Simulation summary

hydroxylated monoclinic HfO2(-111), with 2.3 terminal OH and 2.3 bridging OH per nm², surface O atom (bonded to Hf, and to Hf of the adsorbate; 0.3 Å above the adsorbate-free surface's top heavy atom) beside the adsorbed product of the step O-H* + O-Hf(C5H5)(NMe2)2* → (O)2Hf(C5H5)(NMe2)* + HNMe2 (earlier: HfCp(NMe2)3 binds at O-H and loses NMe2 as HNMe2), coverage 0.76 per nm² / r2SCAN+rVV10 (remark: the product may have lower forms) / O–Hf bond length 2.01 Å / surface–adsorbate O–Hf bond length 1.93 Å
alpha-quartz SiO2 (space group P3221), Mg on Si's site next to N on O's site, charge -1, spin 1, about C1 symmetry, nucleus: O with 2 Si at 1.60 to 1.62 Å, 2.71 Å from the atom with the most spin / HSE06 / principal component of A(¹⁷O) with the smallest absolute value -2.56 MHz / ¹⁷O A-tensor eigenvalue of intermediate magnitude -3.14 MHz / largest-magnitude principal value of the ¹⁷O hyperfine tensor -6.39 MHz / A$_{iso}$^core(¹⁷O) 0.95 MHz